Computed values

PbTcO3 (space group Imma, #74) by PBEsol with spin-orbit coupling => weak ferromagnetic moment per magnetic atom 0.033 Bohr magnetons, canting angle of the magnetic moments 1.33 °